BiSc3S6 (space group P21/m), (20-1) facet / band alignment in G0W0 (on r2SCAN's bands) (remark: about 0.8 eV less on a face of like energy) / CBO vs Si (G0W0, most stable face): 0.85 eV